Simulation summary

cobalt disilicide (CoSi2) (space group Fm-3m, no. 225), randomly located carbon interstitial defects (C_i), 2.9 per 100 lattice sites, begun near sites of Co, with those atoms pushed between the sites instead by PBEsol => energy change per interstitial atom on starting instead at the ML-potential-chosen site 0.26 eV, energy difference per interstitial, starting on the DFT-searched site instead of the original site 0.19 eV